DFT results

[HSE06] amorphous oxide with a metal composition of In:Ga:Zn = 2:3:1, O vacancy holding one H (charge 0; as H on metal; the missing O was bonded to 1 In and 2 Ga; nearest metals Ga at 1.7 Å, In at 2.2 Å, Ga at 2.4 Å, Ga at 3.4 Å and Ga at 3.8 Å) (remark: not checked against measurements; a learned potential made the glass): energy relative to the mean of the two neighbouring charge states (positive if this form is never stable) = 1.02 eV